a C vacancy near the interface of SiO2 on the polar faces of 4H-SiC (model 3), 1.2 Å into the 4H-SiC from interface 1, the Si face, (0001), of 4H-SiC against SiO2, at a site bonded to 4 Si
functional: HSE
remark: one site in one model; this method missed its lab check
vertical charge transition level (charge 0 to -1) above the valence-band maximum of 4H-SiC: 3.45 eV
structural relaxation energy after vertical charging, q = 0 to q = -1: 0.67 eV
vertical charge transition level (charge -1 to 0) above the valence-band maximum of 4H-SiC: 1.85 eV
structural relaxation energy after vertical charging, q = -1 to q = 0: 0.93 eV
offset ΔQ of the potential energy minima in the configuration coordinate diagram, 0/-1: 2.8 amu^½ Å